Calculated properties

[strained cells' levels (r²SCAN, without spin-orbit coupling)] Cu2CdSiTe2Se2 [Fmm2]: holes' deformation potential = 1.9 eV
[strained cells' levels (r²SCAN, without spin-orbit coupling)] stannite Cu2HgSiTe4 [I-42m]: holes' deformation potential = 2.5 eV
[strained cells' levels (r²SCAN, without spin-orbit coupling)] Ga2Se5 [I4/m], temperature: 900, bands: hse06, carriers: holes, doping: 19: holes' deformation potential = 1.2 eV